Computed values

alpha-Co / DFT (PBE) / lattice constant a: 2.490 Å / lattice constant c: 4.025 Å / density: 9.054 g/cm³ / mean distance to the nearest neighbour: 2.473 Å / mean distance from Co to its 12 nearest neighbours: 2.482 Å; vs experiment: a = 2.51, c = 4.07 Å (hcp), density 8.85 g/cm³ (hcp, 298 K)
Sn3Si5 (R3m, #160), substitutional arsenic on the silicon site (site 4 of 5), under +1.6% of biaxial strain in the (0001) plane, 1 in 20 / DFT-LDA / lattice constant a: 4.182 Å / lattice constant c: 39.90 Å / mean distance from the doped site to its 4 nearest neighbours: 2.545 Å / change in volume per atom: -0.244 %
W3MoO12 (P4, #75) / DFT (PBEsol) / lattice constant a: 5.224 Å / lattice constant c: 7.922 Å
LaTaN2F2 (Cmc21) / DFT (PBE) / lattice constant a: 3.848 Å / lattice constant b: 15.06 Å / lattice constant c: 6.205 Å / density: 7.127 g/cm³ / mean distance to the nearest neighbour: 2.091 Å / shortest distance between two atoms: 1.891 Å
Mg5Hg3 (P63/mcm, #193) / DFT (r2SCAN) / lattice constant a: 8.262 Å / lattice constant c: 5.805 Å; vs experiment: a = 8.26 Å (Mn5Si3 type)
FeCo3 (P4/mmm), Ni substituting for Co (next to 12 Co), 1 in 24 / DFT (r2SCAN) / lattice constant a: 2.468 Å / lattice constant c: 7.279 Å / mean distance from the doped site to its 12 nearest neighbours: 2.457 Å / change in volume per atom: -0.027 %
Ga4NP3 (P-4m2, #115) / DFT (r2SCAN) / lattice constant a: 3.704 Å / lattice constant c: 10.33 Å
Ba2SrZr2SnO9 (Cmmm, #65), substitutional fluorine on the oxygen site (site 2 of 4), 1 in 18 / DFT (PBE) / lattice constant a: 6.011 Å / lattice constant b: 17.99 Å / lattice constant c: 4.208 Å / mean distance from the doped site to its 2 nearest neighbours: 2.335 Å / change in volume per atom: 3.176 %